r2SCAN+rVV10 run on In2 O6 Sn1 Zn1(01-12) in R3 (remark: may be polar) finished: γ_surf = 1.62 J/m^2